V_O–H complex near the Al2O3/GaN(0001) interface, 1.1 Å into amorphous Al2O3 from interface 1 (Ga face, (0001), of GaN) | r2SCAN (remark: one site in one model; this method missed its lab check) | gallium-hydrogen bond length, charge state +1 1.610 Å | ν̃_harm(Ga-H), charge state +1 1682 cm⁻¹ | anharmonic ν(Ga-H), q = +1 1619 cm⁻¹ | harmonic ω(Ga-D) at charge state +1 1198 cm⁻¹ | anharmonic fundamental Ga–²H stretch wavenumber, charge state +1 1166 cm⁻¹